Simulation summary

ωB97M-V with measured sublimation enthalpies and rev-vdW-DF2's formation energy of the solid run on reaction 2 Ir(CH2CHCH2)(CO)3(g) + 9 AlH(CH3)2(g) → Ir2Al9(s) + 12 C2H2(g) + 6 CO(g) + 49/2 H2(g) (remark: this method missed its lab check) finished: enthalpy of reaction at 298 K = 25.79 eV
scalar-relativistic r2SCAN run on an isolated pair of neutral Cl and Ir atoms, lowest electronic state found, the interaction energy over the bare nuclei's repulsion (remark: not checked against measurements; lacks spin-orbit coupling, which matters here) finished: Coulomb screening factor for atoms 1 Å apart = 0.00691, Coulomb screening factor for atoms 1.1 Å apart = 0.00463, Coulomb screening factor for atoms 1.2 Å apart = 0.00307, Coulomb screening factor for atoms 1.3 Å apart = 0.00197, Coulomb screening factor for atoms 1.4 Å apart = 0.00120, Coulomb screening factor for atoms 1.5 Å apart = 0.000647
r2SCAN + dilute-defect thermodynamics run on Al8Mo3 [C2/m], Al vacancy, the 4i Al site whose nearest neighbor is Al at 2.65 Å, cell with β = 101° (remark: not checked against measurements) finished: low-temperature effective formation energy at exact stoichiometry = 2.17 eV
ωB97M-V//ωB97X-D3(BJ) run on splitting of ZrF(OH)2⁺ in vacuum into neutral ZrF(OH) and the OH cation (remark: not checked against measurements; a ground state's spin is unsure) finished: E_diss at 0 K = 11.94 eV
r2SCAN+rVV10 run on TiN(111), with a full layer of O in the places of the next N, band of the symmetric Ti-O stretch of O bonded to three Ti (the highest in wavenumber of 3 such; one mode per cell), 0.9 nm² cell (remark: such values missed their lab check in r2SCAN+rVV10; an idealized termination) finished: harmonic frequency = 615 1/cm
r2SCAN+rVV10 run on wurtzite AlN co-doped with Mg (16.7% of cation sites) and Ta (8.33% of cation sites), (0001) film at +1% biaxial strain, one quasi-random Al36Mg8Ta4N48 cell (remark: not checked against measurements) finished: longitudinal bulk acoustic wave velocity along the c axis, open circuit = 8.70 km/s
PBEsol + Boltzmann transport with a constant mean free path run on YMgZn [P-62m], r2SCAN structure (remark: the same calculation in r2SCAN missed its lab check; so anisotropic that a polycrystal's value can lie far from the mean) finished: weak-field ordinary Hall coefficient at 295 K with the magnetic field along the a axis = -0.022 ×10⁻¹⁰ m³/C, RH (ordinary, B → 0, B ∥ c, T = 295 K, negative if electron-like) = 17.5 ×10⁻¹⁰ m³/C, direction-averaged ordinary low-field Hall coefficient RH at 295 K (negative for electrons) = 5.81 ×10⁻¹⁰ m³/C
PBE0-D3(BJ)//ωB97X-D3(BJ) run on the gas-phase dissociative ionization e⁻ + GeH2Ph → GeH2 + Ph⁺ + 2 e⁻ (remark: not checked against measurements) finished: thermodynamic energy threshold E_thr at 0 K = 10.95 eV
r2SCAN-D4/SMD//B3LYP-D4 run on the aqueous cleavage of the Si-Si bond of Si(SiH3)2(OH)-SiH3 (a cluster model of silicon) by water, 2 further explicit waters, in pure water, direct path with no adduct (remark: this method missed its lab check; the change with temperature is unreliable) finished: decadic logarithm of the Eyring–Polanyi rate per bond in s⁻¹ at 80 °C in neat water = -5.1, decadic logarithm of the Eyring–Polanyi rate per bond in s⁻¹ at 160 °C in neat water = -3.5
r2SCAN-D4//ωB97X-D3(BJ) run on gas-phase dissociative electron attachment e⁻ + IrCp(C2H4) → IrCp⁻ + C2H4 (remark: not checked against measurements) finished: thermodynamic energy threshold E_thr at 0 K = 1.79 eV
HSE06 on r2SCAN+rVV10 geometries run on a 4-layer stack of H-MoTe2 in AbA CaC AbA BaB stacking, sites lettered from the bottom, anions in capitals (remark: not checked against measurements) finished: calculated energy band gap = 1.35 eV
r2SCAN+rVV10//rev-vdW-DF2 run on SiFI adsorbed on C54-TiSi2(111) with Si termination (remark: the same calculation in rev-vdW-DF2 missed its lab check; some starts fell apart, so it may be short-lived) finished: reaction energy of formation from gaseous HF, SiH4, HI and H2 = -2.50 eV
HSE06 run on one Al adatom on unsupported pentagonal single-layer PdSe2 (remark: depends on the cell's size; a hybrid suits the metal reservoir poorly; not checked against measurements) finished: E_f(q = 0), μ_Al = μ(fcc Al) = 0.09 eV
ωB97M-V with measured sublimation enthalpies and rev-vdW-DF2's formation energy of the solid run on reaction 3/2 [Al(N(CH3)2)3]2(g) + Ni(CH2CHCH2)2(g) + 5/2 H2(g) → NiAl(s) + 2 Al(CH2CHCH2)(N(CH3)2)2(g) + 5 HN(CH3)2(g) (remark: this method missed its lab check) finished: enthalpy of reaction at 298 K = 2.18 eV
CCSD(T)//ωB97X-D3(BJ) run on gas-phase ion-pair formation e⁻ + Mo(NtBu)H2 → Mo(NtBu)H⁺ + H⁻ + e⁻ (remark: not checked against measurements; some of this molecule's thresholds have a large triples correction) finished: thermodynamic energy threshold E_thr at 0 K = 8.55 eV
HSE06 run on the Σ31 (7-32)[11-2] symmetric tilt grain boundary in diamond-cubic Si (remark: from thin grains and few k-points, so it can be tenths of an eV off; may depend on the cell's size) finished: calculated band gap Eg = 1.49 eV, EHO − E_VBM(bulk) = -0.14 eV, lowest unoccupied level relative to the bulk CBM = 0.22 eV